Calculated properties

Q: What does r2SCAN+rVV10 give for an isolated slab with 8 metal-atom layers built from bulk P21/c Hf$_{0.5}$Zr$_{0.5}$O$_2$ in the (110) orientation (alternating Hf and Zr planes, 3 NH$_3$ adsorbed per 38 Å² cell on each surface) (remark: not checked against measurements; some molecules are loosely bound and turn easily; sensitive to the arrangement of H; the k-mesh can miss a band edge)?
A: The ionisation energy (face with the higher vacuum level) is 5.40 eV, the ionisation energy (face with the lower vacuum level) is 5.35 eV, the electron affinity (face with the higher vacuum level) is 1.16 eV, the electron affinity (face with the lower vacuum level) is 1.11 eV and the computed band gap (counting any surface states) is 4.2 eV.

Q: What does r2SCAN give for B diffusion along the coincidence interface of Ru(0001) with Ti-terminated TiN(111) (surface cell ratio 16:13, misorientation 13.9°, ε1 = 0.3% and ε2 = 0.3% in TiN) (remark: this method missed its lab check; an idealized interface)?
A: The migration barrier of the interstitial B (along [2-1-10]) is 2.05 eV and the migration barrier of the interstitial B (along [01-10]) is 2.05 eV.

Task: estimate the PBEsol ΔSCF on r2SCAN+rVV10 geometries result for a C atom (in C5H7CuO2; bonded to 3 H and C; one of 2 alike) of the adsorbed product of the step Cu(acac)2 → Cu(acac)* + acac* on clean Al(111) surface (adsorption density 0.91 nm⁻²) (remark: its lab check passed, but had no case like this; the product may have lower forms).
Answer: core-level C 1s binding energy (from the Fermi level, calibrated to one measured line) 285.42 eV

Q: What does r2SCAN with HSE06 band edges give for interstitial K in c-boron nitride (remark: a lower state may be missing; the carriers may be the host's own; a further charge may be stable)?
A: The only stable charge is 1 e.

Task: estimate the RPBE on rescaled r2SCAN geometries result for a free-standing 2.99 nm thick (0001) film of Ru (P63/mmc) (14 atomic layers, with 7.9 F atoms/nm² adsorbed in an ordered layer on the top face) (remark: not checked against measurements).
Answer: adsorption energy per F atom (against ½ F2, negative if bound, without zero-point energy) -2.69 eV

Q: What does HSE06 give for the Si–vacancy complex ($\mathrm{Si_{Al}}$–$\mathrm{Vac_{O}}$) in theta-aluminium oxide (charge 0, spin 1/2, on the Al site with 4 O at a mean 1.77 Å and the O site with 3 Al at a mean 1.79 Å, about C1 symmetry, nucleus: O with 4 Al at 1.79 to 2.01 Å, 2.01 Å from the atom with the most spin)?
A: The principal ¹⁷O hyperfine value (smallest in size) is -46.2 MHz, the principal ¹⁷O hyperfine value (middle in size) is -46.4 MHz, the principal ¹⁷O hyperfine value (largest in size) is -62.2 MHz and the core-polarization part of the isotropic ¹⁷O hyperfine coupling is 3.37 MHz.

Task: estimate the r2SCAN+rVV10 result for the reaction Sr-O + H2 → Sr-H + H-O of one molecule with one Sr-O bond in a-SrTiO$_3$ (one 2.55 Å bond, chosen for its low-lying saddle point, between the attacked Sr (bonded to 8 O) and the leaving O (bonded to 2 Ti and 2 Sr, at 99°, 118° and 155° to the bond)) (remark: a learned potential made the glass; other bonds change too).
Answer: zero-point correction to the energy of the molecule beside the bond before it reacts (relative to the free gas and the empty glass) 0.19 eV

Q: What does HSE06-D3(BJ)//r2SCAN+rVV10 give for the reaction O-Ga(NMe2)2* + H2O → O-Ga(NMe2)(OH)* + HNMe2 (co-reactant's ligand exchange; following O-H* + Ga(NMe2)3 → O-Ga(NMe2)2* + HNMe2; the grafted Ga is bonded to one O and one OH of the surface) on α-cristobalite SiO$_2$(101) slab with 4.9 single Si–OH groups per square nanometer of surface (cell area 1.63 nm²) (remark: r2SCAN+rVV10 missed its lab check on barriers; a barrierless path may exist)?
A: The activation barrier (from the adsorbed state) is 0.26 eV, the transition-state energy (relative to the separated reactants) is -0.63 eV, the reverse barrier (from the adsorbed products) is 0.77 eV and the overall barrier (largest rise from any state to a later one, desorption included) is 1.24 eV.

Task: estimate the RPBE//rev-vdW-DF2 result for the reaction H2* + I* → HI* + H* on Al-terminated θ-CuAl2(001) precovered with 6.8 I per nm² (1.46 nm² cell) (remark: not checked against measurements; the surface itself rearranges).
Answer: reaction energy (each species adsorbed separately) -0.26 eV

Task: estimate the HSE06 result for Li on Ga's site next to interstitial Be in wurtzite GaN (P63mc) (charge +1, spin 1/2, about Cs symmetry, nucleus: N with 1 Li at 1.93 Å and 3 Ga at 1.95 to 2.03 Å, with the most spin).
Answer: principal ¹⁴N hyperfine value (smallest in size) -10.6 MHz, principal ¹⁴N hyperfine value (middle in size) -10.8 MHz, principal ¹⁴N hyperfine value (largest in size) 96.3 MHz and core-polarization part of the isotropic ¹⁴N hyperfine coupling -36.1 MHz

Task: estimate the HSE06 on r2SCAN geometries result for an In atom (with a share of the trapped electrons; neighbours O at 2.00, 2.17, 2.30 and 2.65 Å; nearest metal In at 2.88 Å; 4.3 Å from the defect) at interstitial H (charge -1; as a hydroxyl; nearest metals In at 2.7 Å, In at 2.8 Å, In at 2.8 Å, In at 3.0 Å and In at 3.0 Å) in amorphous indium gallium zinc oxide with an atomic ratio of In:Ga:Zn = 10:1:1 (remark: such values missed their lab check, which had only other elements; a learned potential made the glass; metals trap two of the electrons, and in HSE06 such forms are almost never as stable as charge +1; includes a lasting rearrangement of the glass; the sign means little, as η is near 1).
Answer: quadrupole coupling C_Q of ¹¹⁵In -348 MHz and field-gradient asymmetry η 0.91

Q: What does binary-encounter-Bethe (BEB) theory on Hartree-Fock orbitals with an ωB97M-V threshold give for gaseous In(allyl) (name: (allyl)indium) (remark: this method missed its lab check; a structure keeps a stray imaginary mode)?
A: The peak total electron-impact ionization cross section is 12.4 Å².